First-principles data

Formula, Symmetry, Theory, Remark, Highest Γ-point phonon frequency [cm^-1]
Ga₅PdRh₄, "P4/mmm, No. 123", PBEsol, without LO-TO splitting, 244
NiV₂Si₂, "C2/m, No. 12", PET-OMat-S (machine-learned potential), without LO-TO splitting, 490
Cu₂Pt₂Co, "R3̄m, No. 166", PBEsol, without LO-TO splitting, 253
Ni₆PdPt₂, "P4₂/mnm, No. 136", EAM (force field), without LO-TO splitting, 276
Ca2PtP, Amm2, SevenNet-l3i5 (machine-learned potential), without LO-TO splitting, 253
CuNi₂Zr, "I4/mmm, No. 139", MACE-MPA-0 (machine-learned potential), without LO-TO splitting, 212
ordered AlAs₀.₅Sb₀.₅, "P3m1, No. 156", PBEsol, without LO-TO splitting, 361
CdSbO₂Cl, "P2₁/m, No. 11", MACE-MPA-0 (machine-learned potential), without LO-TO splitting, 594
MgCuAs, P3m1, PBEsol, without LO-TO splitting, 307
GaCu₂Ti₃, "P4/mmm, No. 123", PET-MAD-S 1.6 (machine-learned potential), without LO-TO splitting, 266
Zr₃HfCN₃, "P4mm, No. 99", PET-OMat-S (machine-learned potential), without LO-TO splitting, 560
InPdZr₆, "I4/mmm, No. 139", PET-OMat-S (machine-learned potential), without LO-TO splitting, 202
Y₃Sb₂Se, "P3̄m1, No. 164", PBEsol, without LO-TO splitting, 188
CrKCs₂Br₆, "Fm3̄m, No. 225", PBEsol, without LO-TO splitting, 263
InCu₈, "I4/mmm, No. 139", PBEsol, without LO-TO splitting, 230
Pt₂FeW, "P4/mmm, No. 123", PBEsol, without LO-TO splitting, 245
InTi₄SiC₂, "P6̄m2, No. 187", PBEsol, without LO-TO splitting, 648
NiPdCo₄, "P6̄m2, No. 187", r2SCAN, without LO-TO splitting, 309
InSbSSe₂, "P3m1, No. 156", rVV10, without LO-TO splitting, 207
Fe3Co2Pt4Ni, Pmm2, EAM (force field), without LO-TO splitting, 260
BaSrZr2O6, I-42m, PBEsol, without LO-TO splitting, 787
SnPb₄S₄Se, "Imm2, No. 44", PBEsol, without LO-TO splitting, 224
MnFe3Co, Cmmm, PBEsol, without LO-TO splitting, 333
SnIn₂TeO₈, "Cmmm, No. 65", PBEsol, without LO-TO splitting, 729
WTaTi, "P3m1, No. 156", PBEsol, without LO-TO splitting, 209
SnPb₃SSe₃, "Cm, No. 8", PBEsol, doubtful: it relaxed to a cell whose proportions differ from the given one's by over 8%; without LO-TO splitting, 184
GaCr₄, "I4/m, No. 87", PBEsol, without LO-TO splitting, 344
Ni3AgSn2Sb, Cm, PBEsol, without LO-TO splitting, 257
AlFe₂, "P3̄m1, No. 164", MACE-MPA-0 (machine-learned potential), without LO-TO splitting, 320
Y3NbRu4, P4/mmm, PET-OMat-S (machine-learned potential), without LO-TO splitting, 247
HgGeS, "P3m1, No. 156", PET-OMat-S (machine-learned potential), without LO-TO splitting, 362
TiIr2RhAl4, R-3m, PBEsol, not the ground state; without LO-TO splitting, 378